Calculated properties

elementary step Si3H8* → SiH3SiHSiH3* + H* on the Ni/Si-terminated NiSi(111) surface precovered by 1.3 iPr-amd nm⁻², 1.54 nm² cell, iPr-amd: N,N'-diisopropylacetamidinate by harmonic transition-state theory on r2SCAN+rVV10//rev-vdW-DF2 (remark: the same calculation in rev-vdW-DF2 missed its lab check on clean surfaces' barriers; an adsorbed state may be short-lived; only a state on top of the layer, and a chemisorbed one may have been missed; it may split as it lands; a lower path, on which other bonds change too, may exist) → log10 of the forward rate constant in s⁻¹ at 200 °C 7.6, log10 of the forward rate constant in s⁻¹ at 300 °C 8.3, log10 of the forward rate constant in s⁻¹ at 400 °C 8.8
sapphire (aluminum(III) oxide), complex of germanium incorporated on the aluminum sublattice and germanium incorporated on the aluminum sublattice, charge +1, spin 1/2, about C3 symmetry, nucleus: Al with 6 O at 1.83 to 2.00 Å, 3.4 Å from the atom with the most spin, mean of 3 alike by HSE (remark: this charge is never the stable one; the isotropic part lacks core polarization) → a_iso(²⁷Al) 4.53 MHz, ²⁷Al dipolar hyperfine coupling b (A_∥ = a_iso + 2b) 0.80 MHz
m-ZrO2 (001) slab in vacuum (P21/c, 6 cation layers), 2×1 cell, bare, doped with 1 N for O and 1 F for O per 54 Å² cell, dopants in the outermost cation layer by r2SCAN on r2SCAN+rVV10 geometries (remark: the same calculation in r2SCAN+rVV10 missed its lab check) → E_seg relative to the film center (negative favors segregation) -0.791 eV per N
exchange reaction RhF6(g) + SiCl4(g) → RhClF5(g) + SiCl3F(g) by r2SCAN-D4//ωB97X-D3(BJ) (remark: not checked against measurements) → H(TS) − H(separated reactants) at 298 K, quartet path, step 1 of 2 22.3 kJ mol⁻¹
adsorbed RuO4 on hydroxylated bixbyite-type In2O3(111), 3.4 bridging OH/nm², associative (non-dissociative) adsorption at 0.56 nm⁻² by ωB97M-V//r2SCAN+rVV10 (remark: not checked against measurements) → E_ad (negative values indicate attraction to the surface) -0.83 eV
gaseous GaEt2Cl, name: chlorodiethylgallium by binary-encounter-Bethe (BEB) theory on G0W0 levels//ωB97X-D3(BJ) (remark: not checked against measurements) → total EI cross section (70 eV) 18.7 Å², total EI cross section (100 eV) 18.1 Å², total EI cross section (200 eV) 14.4 Å², total EI cross section (500 eV) 8.60 Å², total EI cross section (1000 eV) 5.30 Å²
Ir(111) (clean), band of the scissor of CH2 bonded to two Ir (one mode per cell) at the reacting site after the step Me* → CH2* + H* (earlier: Me is adsorbed alone), cell covering 1.0 square nanometres by r2SCAN+rVV10 (remark: such values missed their lab check in r2SCAN+rVV10; other bonds also changed, which the equation doesn't show; the product may have lower forms) → harmonic frequency 1387 cm-1, harmonic frequency with H replaced by D 1026 cm-1
otherwise clean GaAs(111)A-2x2, reaction C(CH3)3* → H* + CH2C(CH3)2(g) (β-hydride elimination; the group's β H atom goes to a surface As atom that is bonded to its site) at two bonded surface atoms (Ga-C(CH3)3 and bare As), cell cross-section 1.66 nm² parallel to the surface by HSE06-D3(BJ)//r2SCAN+rVV10 (remark: not checked against measurements) → energy of reaction to the separated products 1.76 eV, ΔE_rxn (adsorbed products, before desorption) 1.33 eV, E_des (product) 0.42 eV
Pt(111) (clean surface), F atom (bonded to Pt of the surface; one of 2 alike) of reacted F2 (split into 2 × F (on Pt)), adsorption density 0.94 nm⁻² by PBEsol ΔSCF on r2SCAN+rVV10 geometries (remark: its lab check passed, but had no case like this; other products may be lower) → BE(F 1s) relative to the Fermi edge with single-line experimental calibration 681.44 eV
gas-phase reaction between SiHCl3 and SiHCl yielding the insertion product SiHCl2SiHCl2 by ωB97X-D3(BJ) → Si···Cl distance for the cleaved bond in the product 3.53 Å, Si–Cl Mayer bond order in the product (broken bond) 0.03, Si-Si distance (new bond in the product) 2.32 Å, Si-Si Mayer bond order (new bond in the product) 0.90, r_Si–Cl (new bond, product geometry) 2.04 Å, MBO of the newly formed Si–Cl bond in the product 1.18
SnS-type Janus monolayer Si2STe having Si–S atoms on the top face and Si–Te atoms on the bottom face, single-domain polarization reversal in a frozen cell, reaction coordinate s = path length in all-atom coordinates by r2SCAN+rVV10 (remark: not checked against measurements; the gap closes away from the polar form, so it's sensitive to the k-mesh) → energy at s = 0.34 Å relative to the initial state 274.2 meV per 4-atom cell, energy at s = 0.7 Å relative to the initial state 334.8 meV per 4-atom cell, energy at s = 1.15 Å relative to the initial state 360.2 meV per 4-atom cell, energy at s = 1.57 Å relative to the initial state 122.7 meV per 4-atom cell, energy at s = 2.01 Å relative to the initial state -265.1 meV per 4-atom cell, energy at s = 2.35 Å relative to the initial state 17.5 meV per 4-atom cell
Al–amidinate cleavage on Al/Ru-terminated RuAl(110) (Al(CH3CH(CH2)CH3)2(Me-amd)* → Al(CH3CH(CH2)CH3)2* + Me-amd*), Me-amd: N,N'-dimethylacetamidinate by RPBE//rev-vdW-DF2 (remark: this method puts whole depositions too far uphill) → surface reaction energy ΔE, each adsorbate in its own cell -0.63 eV
baddeleyite-type hafnium(IV) oxide, complex of interstitial copper and scandium incorporated on the hafnium sublattice, charge +1, spin 1/2, about C1 symmetry, nucleus: O with 1 Cu at 1.91 Å and 3 Hf at 2.13 to 2.20 Å, 1.91 Å from the atom with the most spin by DD-PBE0 on HSE06 geometries → isotropic ¹⁷O hyperfine constant A_iso -31.0 MHz, ¹⁷O anisotropic HFCC A_aniso (A∥ = A_iso + 2A_aniso) -16.2 MHz, nuclear quadrupole coupling constant of ¹⁷O -3.07 MHz, Voronoi atomic spin population ρ 0.088 electrons
Ga dangling bond back-bonded to three N atoms near the Al2O3/Al0.25Ga0.75N(0001) interface, 0.9 Å into the Al0.25Ga0.75N from interface 1, the Ga face, (0001), of Al0.25Ga0.75N against Al2O3, total charge 0, reaction: Ga-H + NH3 → Ga-NH2 + H2 by r²SCAN (remark: one path at one site in one model; an end point may not be fully relaxed; not checked against measurements) → energy of the reaction's starting structure, taking the isolated uncharged passivated site plus NH3 in vacuum as zero 1.14 eV, saddle-point energy measured from the neutral passivated site and a gas-phase NH3 molecule at infinite separation 1.89 eV, final-state energy E_FS measured from the neutral passivated site and gas-phase NH3 at infinite separation 1.15 eV
a-Ga2O3, O atom (bonded to 3 Ga; 2.60 Å from the defect) at interstitial H (charge -1; as H on metal; nearest metals Ga at 1.6 Å, Ga at 2.8 Å, Ga at 2.9 Å, Ga at 3.0 Å and Ga at 3.2 Å) by HSE06 on r2SCAN geometries (remark: such values missed their lab check; a learned potential made the glass; usually not the lowest form at this charge) → C_Q (e²qQ/h) of ¹⁷O 5.74 MHz
clean Si(001)-2×1, band of the Ge-H stretch of GeH3 bonded to Si (the lower in wavenumber of 2 such; one mode per cell) at the reacting site after the step GeH4(g) → GeH3* + H* (at the two atoms of one dimer (bare Si and bare Sn)), 2.4 nm² cell by r2SCAN+rVV10 (remark: not checked against measurements; the product may have lower forms) → out-of-plane IR intensity per cell 7.4 km/mol
ligand-exchange channel of the gas-phase Ti(CH3)Cl3 + SiH3N(CH3)2 reaction leading to Ti(N(CH3)2)(CH3)Cl2 + SiH3Cl by ωB97M-V//ωB97X-D3(BJ) → κ_Eckart (highest TS, 100 °C) 1, κ_Eckart (highest TS, 200 °C) 1, κ_Eckart (highest TS, 300 °C) 1, κ_Eckart (highest TS, 400 °C) 1
cubic La2O3 (Ia-3), As on La's site, on the 8a site with 6 O neighbours at a mean 2.45 Å by HSE → distance between As and its nearest neighbor O in the +2 charge state 1.69 Å, magnitude of the As displacement from its lattice site for defect charge +2 0.69 Å, distance between As and its nearest neighbor O in the 0 charge state 1.81 Å, magnitude of the As displacement from its lattice site for defect charge 0 0.60 Å
HfSiO4 (amorphous), reaction Si-O + NH3 → Si-NH2 + H-O of one molecule with one Si-O bond, single site picked for low TS energy, d(Si–O) = 1.59 Å, attacked Si coordination 4 O, leaving O coordination 1 Si + 1 Hf, ∠Si–O–Hf = 117° by transition-state theory on r2SCAN+rVV10 (remark: not checked against measurements; a learned potential made the glass; other bonds change too; the search is unsure in glasses with a metal; the attacked bond doesn't fully break; no tunnelling or back reaction) → log10 per-bond rate (s⁻¹, equilibrated with 1 bar of gas, 400 °C) 0.5, log10 per-bond rate (s⁻¹, equilibrated with 1 bar of gas, 900 °C) 5.0
tin interstitial in amorphous SiOCN with 11% hydrogen, E_F at midgap by r2SCAN+rVV10 on r2SCAN geometries (remark: not checked against measurements; the glass is a bond-switching model; no lower charge was tried) → charge state with the lowest formation energy 0.00 e
dinickel silicide (Ni2Si) (Pnma), indium incorporated on the silicon sublattice by r²SCAN (remark: not checked against measurements) → dissolution energy of In with elemental bulk In and Si as reference states 1.88 eV
Ta_i in a-SiCN:H ([H] = 39 at.%), defect charge 0, energetically preferred site of each cell, arithmetic mean over cells by r2SCAN+rVV10 on r2SCAN geometries (remark: not checked against measurements; the glass is a bond-switching model) → solution energy with bulk tantalum as the reference state 2.05 eV, insertion energy relative to an isolated Ta atom -6.25 eV
Mo(CH2CHCH2)(CO)2* dissociation into Mo(CH2CHCH2)(CO)* and CO* on Mo(111) by harmonic transition-state theory on r2SCAN+rVV10//rev-vdW-DF2 (remark: the same calculation in rev-vdW-DF2 missed its lab check on barriers) → log10 of the forward rate constant in s⁻¹ at 200 °C 12.1, log10 of the forward rate constant in s⁻¹ at 300 °C 12.3, log10 of the forward rate constant in s⁻¹ at 400 °C 12.4
4H-carborundum (P63mc), complex of interstitial hydrogen and vanadium incorporated on the silicon sublattice, at a cubic (k) Si lattice site, total spin moment 1 μB in the -1 charge state and 2 μB in the -2 charge state by HSE (remark: such energies were too low in their lab check) → vertical emission energy for radiative capture of an electron by the defect in charge state -1 0.30 eV, E_abs for electron photoemission to the conduction band from q = -2 (vertical) 1.01 eV, photon energy of vertical emission on hole capture at charge -2, if radiative 2.13 eV, vertical photoionization energy for hole emission from charge state -1 2.84 eV
shorted capacitor of polar (Pca21) Hf0.5Zr0.5O2 (001) on Ti-ended TiN(111) and under Mo(110), 8 cation planes thick, ordered alloy, rock-salt TiN and bcc Mo strained to fit the film, abrupt single-domain model, polarization counted from cubic fluorite, at the top electrode by LDA on r2SCAN+rVV10 geometries (remark: the same calculation in r2SCAN+rVV10 missed its lab check; includes any change in the interface's bonding) → electron barrier with polarization pointing away from the electrode minus that with it pointing toward the electrode -0.14 eV
α-cristobalite SiO2(101) with 4.9 single silanols per nm², band of the O-H stretch of hydrogen-bonded OH bonded to Si (the lower in wavenumber of 2 such; one mode per cell) at the reacting site after the step O-H* + SiMe3(NC4H8) → O-SiMe2(NC4H8)* + CH4, 1.6 nm² cell by r2SCAN+rVV10 (remark: such values missed their lab check in r2SCAN+rVV10; the product may have lower forms) → harmonic frequency 2354 cm-1, harmonic frequency with H replaced by D 1740 cm-1
rhodium aluminide (RhAl) (Pm-3m), gallium incorporated on the aluminum sublattice by optB86b-vdW on r2SCAN geometries (remark: not checked against measurements) → dissolution energy of Ga with elemental bulk Ga and Al as reference states 0.84 eV
amorphous silicon nitride with excess silicon and 13 at.% incorporated H (SiN:H, simulated as Si52N56H16), reaction Si-H + NH3 → Si-NH2 + H2 of one molecule with one Si-H bond, averaged over 3 representative bonds by r2SCAN on r2SCAN+rVV10 geometries (remark: the same calculation in r2SCAN+rVV10 missed its lab check on reaction energies; the glass is a bond-switching model) → energy of reaction (referenced to the free gas and pristine glass, with the byproduct desorbed to the gas phase, negative when favorable) -0.23 eV
In monomer on Au(100) by transition-state theory on r2SCAN+rVV10 (remark: this method missed its lab check on barriers; the prefactor is assumed, and may be tenfold off) → atomic exchange rate per path, adatom with surface atom, at 25 °C 4.4e+07 s⁻¹, atomic exchange rate per path, adatom with surface atom, at 100 °C 4e+08 s⁻¹, atomic exchange rate per path, adatom with surface atom, at 250 °C 4.9e+09 s⁻¹, atomic exchange rate per path, adatom with surface atom, at 400 °C 2e+10 s⁻¹
copper (Cu) (Fm-3m), Co-Mn complex formed by replacing two Cu atoms with one Co and one Mn, 108 sites, pair separation 4.38 Å, site-to-site distance 4.37 Å, 2 host atoms adjacent to both, ferromagnetic (parallel) spins by RPBE on rescaled r2SCAN geometries (remark: the same calculation in r2SCAN missed its lab check on indium's pairs in Cu and Ag) → E_b (positive if bound) 0.043 eV
PF2O/Rh(100) by r2SCAN+rVV10//rev-vdW-DF2 (remark: the same calculation in rev-vdW-DF2 missed its lab check) → formation energy w.r.t. H2O(g) + PH3(g) + HF(g) + H2(g) -3.66 eV
Y2Si2O7 (amorphous), reaction Si-O + NH3 → Si-NH2 + H-O of one molecule with one Si-O bond, one 1.65 Å bond screened for low product energy, nearest neighbours 4 O for the attacked Si and 1 Si plus 2 Y for the leaving O, whose remaining bonds lie 92° and 122° from this one by r2SCAN+rVV10 (remark: a learned potential made the glass; other bonds change too) → zero-point vibrational energy correction for the pre-reactive complex with respect to the separated molecule and glass 0.19 eV, ZPE correction to the reaction energy (from the gas-phase molecule and pristine glass) 0.13 eV